| Formula | Space group | System | Functional | Result |
|---|---|---|---|---|
| (001) alpha-PbO2-type TiO2 surface | - | outermost layer O, subsurface Ti | r²SCAN | filled surface states above valence top 0.20 eV; tensile surface stress averaged over directions 0.4 N/m |
| (101) Ca2Co6P5 surface | No. 139 | outermost layer Co, subsurface P, P, Co and Ca | r²SCAN | outer atoms move out from slab middle (Co) -0.14 Å |